formula	space group	system	functional	remark	magnetic moment [μB/atom]
Co1 Ni3	Imm2, no. 44	(100) surface, film thickness 7.3 Å	LDA	-	0.96
Al2 Cr1 Ir1	Fm-3m, no. 225	(110) surface, film thickness 4.2 Å	LDA	-	0.98
RaIrPtO6	P312	-	HSE06	-	0.33
Cl1 Nd1 Te1	P4/nmm, no. 129	(001) surface, film thickness 8.0 Å	PBEsol+SOC	-	1.00
Co3 Ni2	R-3m, no. 166	(0001) surface, film thickness 10.0 Å	r2SCAN	-	1.43
orthorhombic perovskite scandium chromite	-	-	PBEsol	not the ground state	0.60
Ge6 Mn6 Y1	P6/mmm, no. 191	(10-11) surface, film thickness 11.6 Å	PBEsol	-	0.94
Co3 Ir3 Mn3 Pb1 Si2	Imm2, no. 44	-	PBEsol	-	0.94